Calculated properties

formula & symmetry & system & method & remark & binding energy of one added H atom [eV] & volume that one added H atom takes up [Å³] & change of the cell's net moment with one H atom added [μB] \\
\hline
Y5InTe4 & I4/m, tetragonal & interstitial H (H_{i}) & r2SCAN+rVV10 & - & -0.12 & 1.8 & 0.00 \\
PrCd2Sb & P4/mmm & interstitial H & r2SCAN+rVV10 & 4f moments left out & -0.24 & 1.2 & 0.00 \\
Sr2Mg16In & R3m & interstitial H & DFT (r2SCAN) & - & 0.13 & -0.4 & 0.00 \\
Li2MnN2 & P-3m1 & interstitial H & DFT (r2SCAN) & - & -1.09 & 7.6 & 1 \\